First-principles data

## monoclinic NiTi, (100)-oriented surface, 11.3 Å film
DFT-LDA results
remark: doubtful: it includes the strain energy of another functional's geometry
E_surf: 2.44 J m-2

## TaGeSb (space group P4/nmm)
DFT (PBEsol) results
E_form: -0.26 eV atom⁻¹

## intermetallic Cu₂Al₃ (space group P3̄m1, No. 164), tin at the aluminum position (SnAl) (6-fold site), 1 in 18
DFT-LDA results
near-Fermi-level density of states (DOS, window half-width ≈ 0.4 eV): 0.280 states/eV per atom

## Sr₂ZnPAs (space group Cmc2₁, No. 36), (100)-oriented surface, 8.4 Å film
HISS results
calculated smallest valence-to-conduction band gap at the same k-point: 1.388 eV

## intermetallic Pd₂Au₆Al (space group C2/m, No. 12), (110)-oriented surface, 8.7 Å film
HSE12s results
work function Φ: 4.72 eV

## intermetallic CaZnAl (space group Imm2, No. 44), (100)-oriented surface, 6.8 Å film
EV93 results
work function Φ: 3.18 eV

## Zr6TeSSe10 (space group P1)
MACE-MPA-0 (machine-learned potential) results
remark: doubtful: it includes the strain energy of another functional's geometry
energy relative to the composition-weighted average of Zr₃SSe₅ and Zr₃TeSe₅ in their Cm forms: 1.695 meV atom⁻¹

## tantalum tungsten sulfide (TaWS₄) (space group P6̄m2, No. 187), niobium at the tungsten position (NbW), 1 in 4
DFT-LDA results
near-Fermi-level density of states (DOS, window half-width ≈ 0.4 eV): 0.468 states/eV per atom

## cadmium(II) iodide, 2D sheet
SCAN+rVV10 results
electron affinity (EA): 3.83 eV

## barium rhodium germanide (Ba₂Rh₅Ge₄) (space group Fmmm, No. 69), neutral rhodium-on-germanium antisite defect (RhGe), 33-atom cell
AM05 results
near-Fermi-level density of states (DOS, window half-width ≈ 0.4 eV): 0.450 states/eV per atom

## Zr5RhZn4 (space group P4/mmm), (110) surface, 4.7 Å film
r2SCAN meta-GGA results
E_surf: 1.78 J m-2

## intermetallic Ta₃W (space group R3̄m, No. 166)
DFT (PBEsol) results
near-Fermi-level density of states (DOS, window half-width ≈ 0.2 eV): 1.032 states/eV per atom
average electron speed at the Fermi level: 5.847 10⁵ m/s